DFT results

## AlN (aluminum nitride) in P63mc, No. 186, N knock-on, wurtzite, PKA bonded to 4 Al, 192-atom supercell at 0 K, launched toward a bonded neighbor about 3° off that bond axis, 3° from the direction to a bonded neighbor, 71° from the c axis, impact parameter 0.1 Å with the Al atom 1.9 Å ahead
r2SCAN molecular dynamics results
maximum kinetic energy of any atom other than the PKA at a recoil energy of 11.9 eV: 6.4 eV
maximum kinetic energy of any atom other than the PKA at a recoil energy of 14.3 eV: 8.1 eV
maximum kinetic energy of any atom other than the PKA at a recoil energy of 17.2 eV: 10.1 eV
maximum kinetic energy of any atom other than the PKA at a recoil energy of 20.6 eV: 12.5 eV
maximum kinetic energy of any atom other than the PKA at a recoil energy of 24.8 eV: 15.6 eV
maximum kinetic energy of any atom other than the PKA at a recoil energy of 29.7 eV: 19.3 eV

## bare m-WO3(001) with adsorbed NH3, intact molecule, surface coverage 0.92 nm^-2
r2SCAN+rVV10 results
adsorbate binding energy E_b (more negative = stronger binding): -1.58 eV

## Cu3Au-type TiIr3
TASK results
remark: not checked against measurements
G/A (ballistic) across (001): 0.962 ×10¹⁵ S/m²
G/A (ballistic) across (110): 0.917 ×10¹⁵ S/m²
G/A (ballistic) across (111): 0.930 ×10¹⁵ S/m²
average Sharvin conductance per unit area over all plane orientations: 0.936 ×10¹⁵ S/m²

## amorphous Ga2O3, O atom (bonded to 3 Ga at 1.85 to 1.92 Å), defect-free, quenched sample 3
DFT (r2SCAN) results
remark: such values missed their lab check; a learned potential made the glass
¹⁷O quadrupolar coupling constant C_Q: 4.54 MHz
η_Q: 0.27

## low-density amorphous SiO2, one Ne atom
PBE0-D3(BJ) on r2SCAN+rVV10 geometries results
remark: not checked against measurements; the glass is a bond-switching model; in some cells the barrier is only a lower bound for its path, or a lower path may be missing, or the top is approximate, as no saddle converged
activation energy for permeation, from the gas phase to the top of the easiest path through the glass (median of 5 cells): -0.05 eV
median diffusion barrier over 5 cells (highest point on the lowest-barrier path through the glass, relative to the lowest-energy site): 0.02 eV

## intermetallic ZrCu2Zn in Fm-3m, No. 225
r2SCAN + Boltzmann transport with electron-phonon scattering results
remark: this method missed its lab check; the phonons aren't converged
resistivity due to electron-phonon scattering at 295 K: 20.1 μΩ·cm
carrier mean free path of the electrons at 295 K, as the ρλ product over the electron-phonon resistivity: 7.50 nm

## amorphous multicomponent oxide with In, Ga and Zn cations in a mole ratio of 3:1:2, O atom (of a hydroxyl; neighbours Zn at 2.02 Å (which has 4 O), In at 2.24 Å (5 O); H at 0.985 Å; 0.98 Å from the defect) at interstitial H (charge -1; as a hydroxyl; nearest metals Zn at 2.4 Å, Zn at 2.4 Å, Zn at 2.6 Å, In at 2.6 Å and In at 2.7 Å)
DFT (r2SCAN) results
remark: such values missed their lab check; a learned potential made the glass; it may ionize in a larger cell; metals trap two of the electrons, and in HSE06 such forms are almost never as stable as charge +1; the sign means little, as η is near 1
¹⁷O quadrupolar coupling constant C_Q: -5.06 MHz
η_Q: 0.88

## Ru(acac)3* decomposition to Ru(acac)2* and acac* over Ru(0001), acac: acetylacetonate
rev-vdW-DF2 results
remark: this method puts whole depositions too far uphill; an adsorbed state has a lower form, perhaps behind a barrier
energy of reaction with all species adsorbed separately: -1.91 eV

## amorphous TiO2 with 4.1 OH per nm², reaction O-H* + Ti(NMe2)4 → O-Ti(NMe2)3* + HNMe2 (Ti(NMe2)4 = tetrakis(dimethylamido)titanium) at a full inhibitor layer of aniline (bound by aniline + OH* → C6H6N* + H2O; 2.7 per nm²), 1.46 nm² cell, gas at 10 Pa
transition-state theory on rev-vdW-DF2//r2SCAN+rVV10 results
remark: not checked against measurements; a surface atom is drawn up, over an unknown barrier; one patch of a glass that a learned potential made; the top may be a constrained point on the way into the layer; with estimated vibrations
log10 of the site-normalised net rate (s⁻¹) at 150 °C, parallel reactions not considered: -3.1
log10 of the site-normalised net rate (s⁻¹) at 250 °C, parallel reactions not considered: -3.8
log10 of the site-normalised net rate (s⁻¹) at 350 °C, parallel reactions not considered: -4.3

## the gas-phase reaction CoCp(CO)2 + SiCl(OSiH3)3 → CoCl(CO)2 + Si(OSiH3)3(cyclo[CHCHCHCHCH]), second reactant: a molecular model of a chloride; surface modeled: silica
r2SCAN-D4//ωB97X-D3(BJ) results
remark: not checked against measurements
ΔH‡(298 K) relative to separated reactants on the singlet surface: 183.5 kJ/mol

## wurtzite Al0.67Sc0.33N with Be on 12.5% of the cation sites and compensating vacancies on 4.17% of the N sites, stress-free, one quasi-random Al26Sc16Be6N46 cell, uniform polarization reversal through the layered hexagonal structure
HSE06 on r2SCAN+rVV10 geometries results
calculated energy gap (at the transition state): 1.55 eV

## bare (111) face of copper, reaction HfCp(NMe2)3 → Hf(C5H5)(NMe2)2* + NMe2* (HfCp(NMe2)3 = (cyclopentadienyl)tris(dimethylamido)hafnium) at a full inhibitor layer of pyrrole (bound by pyrrole → C4H4N* + ½ H2; 4.0 per nm²), less one molecule per cell,, 1.48 nm² of surface per supercell
optB88-vdW//r2SCAN+rVV10 results
remark: not checked against measurements; a surface atom is drawn up, over an unknown barrier; the inhibitors move aside, over an unknown barrier
ΔE_r for forming the adsorbed products from the non-interacting reactants: -0.73 eV

## aqueous cleavage of the Si-H bond of Si(AsH2)(SiH3)(OH)-H (a cluster model of silicon with arsenic) by F⁻, 3 additional explicit water molecules, 1 M etchant, associative mechanism
PBE0-D3(BJ)/SMD//B3LYP-D4 results
remark: this method missed its lab check
overall free-energy barrier ΔG‡ (25 °C, largest climb from the reactants or any earlier minimum): 85.1 kJ/mol
base-10 logarithm of the per-bond Eyring rate in s⁻¹ at 25 °C and an etchant concentration of 1 mol L⁻¹: -2.1

## one Ag atom on free-standing monolayer h-BN with a single B vacancy
HSE06+rVV10 on r2SCAN+rVV10 geometries results
remark: the same calculation in r2SCAN+rVV10 missed its lab check
binding strength at the deepest site, measured from the isolated atom (positive if bound): 3.63 eV
transition-state energy for penetration relative to the free atom: -2.24 eV
ΔE at the most stable site, relative to an adatom on the defect-free sheet: -3.45 eV
energy of the penetration transition state referenced to the adatom on the pristine sheet: -2.06 eV

## bare monoclinic HfO2(-111), ordered monolayer of the phosphonic acid C11H25O4P (R-PO(OH)2 → RPO3H* + H*, R = 11-hydroxyundecyl, H* on a surface anion)
optB88-vdW on rev-vdW-DF2 geometries results
remark: this kind of calculation missed its lab check; at one density or more, a proton has passed between the heads, so the equation gives their average form; at one density or more, protons moved, so the layer isn't quite the equation's product
preferred areal density based on per-molecule energy (2.29 versus 4.58): 2.29 molecules/nm²

## amorphous multicomponent oxide with In, Ga and Zn cations in a mole ratio of 2:1:1, O atom (bonded to 2 In, 1 Ga and 1 Zn; 2.60 Å from the defect) at interstitial H (charge -1; as a hydroxyl; nearest metals In at 2.7 Å, In at 2.8 Å, In at 2.9 Å, Ga at 2.9 Å and Ga at 2.9 Å)
LAK on r2SCAN geometries results
remark: such values missed their lab check; a learned potential made the glass; metals trap two of the electrons, and in HSE06 such forms are almost never as stable as charge +1; includes a lasting rearrangement of the glass
¹⁷O quadrupolar coupling constant C_Q: -1.21 MHz